Calculated properties

## KCl (No. 71), S incorporated on the Cl sublattice (SCl), under -1% of biaxial strain in the (110) plane, 1 in 16
DFT-PBEsol results
remark: doubtful
maximum spin magnetic moment on a single atom: 0.750 μB

## ScInAl2O6 (No. 146), Ti incorporated on the Al sublattice (TiAl) (site 1 of 2), 1 in 8
DFT-PBEsol results
maximum spin magnetic moment on a single atom: 0.503 μB

## In2GaAlP4 (No. 160), neutral P-on-Ga antisite defect (PGa), 32-atom cell
DFT (LDA) results
maximum spin magnetic moment on a single atom: 0.019 μB

## rhodochrosite (MnCO3) (No. 167)
PBE+U results
maximum spin magnetic moment on a single atom: 4.680 μB
lab value: ordered moment 5 μB (calcite, for Mn)